First-principles data

1. AlTa3 (010) (space group Cmcm), 4.7 Å film: HSE06 (remark: doubtful: it includes the strain energy of another functional's geometry) surface formation energy 2.52 J m-2
2. SnSe (space group I4/mmm), (110) surface, 9.1 Å film: r²SCAN surface formation energy 0.21 J m-2
3. NbP2 (110) (space group C2/m), 6.0 Å film: PET-OMAD-S (machine-learned potential) surface formation energy 1.66 J m-2
4. Ti2Ir (space group I4/mmm), (100) surface, 4.6 Å film: PET-OMat-S (machine-learned potential) surface formation energy 2.58 J m-2
5. Al3CoCuRh (010) (space group Amm2), 10.4 Å film: rev-vdW-DF2 (remark: doubtful: it includes the strain energy of another functional's geometry) surface formation energy 1.68 J m-2
6. AgGaSTe (space group Cc), (010) surface, 12.7 Å film: mBEEF (remark: doubtful: it includes the strain energy of another functional's geometry) surface formation energy 0.25 J m-2
7. Co2Ni3Pt2 (11-20) (space group R-3m), 6.5 Å film: EAM (force field) surface formation energy 2.39 J m-2
8. Sc3Rh2In3 (space group P-62m), (10-10) surface, 6.4 Å film: PBEsol surface formation energy 1.65 J m-2